First-principles data

| Compound | Space group | System | Method | Remark | Result | expt. |
|---|---|---|---|---|---|---|
| W3S2Se4 | P3m1 | +0.5% uniaxial strain along [11-20] | HSE06+D3 | - | calculated smallest direct gap 1.221 eV; elastic strain energy -0.109 meV/atom; uniaxial stress σ (positive in tension) 1.064 GPa | - |
| Ti-Co-Cu-Al compound Ti₄CoCu₈Al₃ | P4/mmm, no. 123 | at 16 GPa | GGA-PBEsol | - | magnetic moment per atom 0.16 μB/atom | - |
| tantalum niobium indium boride (TaNbInB) | P3̄m1, no. 164 | - | GGA-PBEsol | - | bulk modulus K 164 GPa | - |
| NiSeO3 | Pnma | -1.5% biaxial strain in the (001) plane | r²SCAN+rVV10 | not the ground state | directional harmonic mean hole mass ⟨1/m_h*⟩⁻¹ 2.011 m_e; maximum spin magnetic moment on a single atom 1.703 Bohr magnetons | unstrained NiSeO3 (perovskite, Pnma): ordered moment = 2.11 μB (for Ni, 2.3 K, neutron powder diffraction) |
| scandium silver tin selenide (ScAgSn₂Se₄) | P1̄, no. 2 | P-1 order | r²SCAN | - | volume per atom 24.9 Å³/atom | - |
| gold silicide (AuSi) | P6₃/mmc, no. 194 | - | r²SCAN | - | volume per atom 17.9 Å³/atom | - |
| Ca1 Hf1 N2 O8 | P3̄, no. 147 | - | LDA+U | doubtful | m_e* 3.99 m_e | - |
| Nb6Cr8Co8Ge7 | Fm-3m | - | GGA-PBE | - | E_form -0.15 eV per atom | - |
| Sc-Pd-Ga compound ScPd₂Ga₇ | I4/mmm, no. 139 | - | GGA-PBEsol | - | N(E) within ~0.2 eV of E_F 0.273 states/eV per atom | - |
| Mn2Fe5Pd3 | P2/m | - | TM | doubtful | volume per atom 12.5 Å³/atom | - |
| Y-Pd-Pb compound Y₂PdPb | P2₁/m, no. 11 | - | r²SCAN | - | average of the 9 shortest interatomic distances from the Pb site 3.150 angstrom | - |
| yttrium copper cobalt germanide (YCuCoGe₂) | I4̄m2, no. 119 | - | MACE-MPA-0 (machine-learned potential) | - | lowest ω_opt(Γ) (< 0 if imaginary) 81.11 1/cm | - |
| μ-Nb6Co7 | R-3m | at 20 GPa | r²SCAN | - | lattice parameter along the a axis 4.740 angstrom; cell length c 25.09 angstrom; mass density 9.897 g/cm3; average nearest-neighbor distance 2.449 angstrom; shortest Co–neighbor distance in the first coordination shell 2.330 angstrom; longest center-to-vertex distance in the Co coordination polyhedron 2.847 angstrom | - |
| calcium iridium arsenide (Ca₂Ir₃As₄) | P4mm, no. 99 | -1.5% uniaxial strain along [001] | rev-vdW-DF2 | - | N(E) within ~0.2 eV of E_F 0.402 states/eV per atom | - |
| CrCo5 | P4/mmm | - | GGA-PBEsol | - | magnetic moment per atom 1.08 μB/atom | - |
| ordered Sc₄.₅In₁.₅N | P3̄m1, no. 164 | - | PET-MAD-S 1.6 (machine-learned potential) | - | G_Hill 54.47 GPa; Young's modulus (Voigt–Reuss–Hill average) 133.7 GPa; elastic stiffness coefficient c11 164.0 GPa; elastic stiffness coefficient c12 45.59 GPa; elastic stiffness coefficient c13 36.31 GPa; elastic stiffness coefficient c33 170.0 GPa | - |
| gallium bismuth telluride (Ga₃BiTe₂) | I4/mmm, no. 139 | - | MACE-MPA-0 (machine-learned potential) | - | elastic stiffness coefficient c44 11.65 GPa; Poisson's ratio ν_H in the Hill approximation 0.311; v_L (polycrystal) 3.076 km/s; transverse elastic wave velocity in the polycrystal 1.611 km/s; Θ_D (elastic) 180.1 K | - |
| Ta-Pb compound TaPb₂ | Fddd, no. 70 | - | r²SCAN | - | lattice parameter along the a axis 5.860 angstrom; b-axis length 9.987 angstrom; cell length c 19.86 angstrom; mass density 13.61 g/cm3; average nearest-neighbor distance 2.948 angstrom | - |
| C49 zirconium disilicide | - | - | r²SCAN | - | bulk modulus K 130 GPa | - |
| Ag1 In1 Se4 Si1 | I4̄, no. 82 | - | GGA-PBEsol | - | m_e* 0.14 m_e | - |
| ordered InTe₀.₅S₀.₅ | Ima2, no. 46 | - | r²SCAN | - | calculated E_gap 0.18 eV | - |
| Ba2MgHgAs4 | I-4m2 | - | PET-MAD-S 1.6 (machine-learned potential) | - | E_form -0.83 eV per atom | - |
| B4 Mg1 Si1 | Pmmm, no. 47 | - | TM | - | calculated E_gap 0.00 eV | - |
| Ca1 In2 O6 Si1 | Cc, no. 9 | at 4 GPa | GGA-PBEsol | - | calculated smallest direct gap 2.340 eV | - |
| hcp chromium | - | - | LDA | - | N(E) within ~0.2 eV of E_F 1.524 states/eV per atom; Fermi velocity averaged over the Fermi surface 3.382 10⁵ m/s; ΔE vs. BCC 419.8 meV/atom | - |
| Fe-Pt-Pd compound FePt₂Pd₆ | C2/m, no. 12 | +1.5% shear strain between [001] and [010] | vdW-DF2 | - | N(E) within ~0.2 eV of E_F 1.084 states/eV per atom; near-E_F spin polarization -11.76 %; maximum spin magnetic moment on a single atom 3.150 Bohr magnetons | - |
| Cd1 Ga2 N2 O4 Zn3 | P1, no. 1 | +0.75% uniaxial strain along [100] | HSE | - | calculated E_gap 2.17 eV | - |
| sodium magnesium hydride (Na₂MgH₄) | I4/mmm, no. 139 | - | LDA | - | E_form -0.30 eV per atom | - |
| C₁₇H₁₃F₃O₅S | P1̄, no. 2 | at 2 GPa | r²SCAN+D3(BJ) | - | m_e* 3.75 m_e | - |
| yttrium hexaboride | Pm3̄m, no. 221 | -1% biaxial strain in the (110) plane | GGA-PBEsol | - | volume per atom 9.6 Å³/atom | - |
| Mg-Zr-Pt-Ga compound MgZrPt₄Ga₂ | Amm2, no. 38 | +3% biaxial strain in the (001) plane | r²SCAN+rVV10 | - | N(E) within ~0.2 eV of E_F 0.351 states/eV per atom | - |
| tin(II) bromide | P4₂/mnm, no. 136 | - | HSE | doubtful: it includes the strain energy of another functional's geometry | E_form -0.83 eV per atom | SnBr2 (Pnma): formation enthalpy = -63.6 kcal/mol, or -0.919 eV/atom (single crystal, 298 K) |